Q: What does r2SCAN+rVV10 give for monoclinic (P21/c) ZrO2 with La on 3.12% and Y on 3.12% of cation sites and compensating vacancies on 1.56% of O sites (fully relaxed, single Zr30LaYO63 SQS)?
A: The effective coordination number (ECN) of La is 5.8, the mean bond distance of La to its bonded neighbours is 2.365 Å, the effective coordination number (ECN) of Zr is 6.6, the mean bond distance of Zr to its bonded neighbours is 2.141 Å, the effective coordination number (ECN) of Y is 6.8 and the mean bond distance of Y to its bonded neighbours is 2.258 Å.